Computed values

At the PET-OMat-S (machine-learned potential) level, WErO4 (space group #65) (remark: without LO-TO splitting) shows a maximum zone-center phonon frequency (no LO-TO splitting) of 782 1/cm.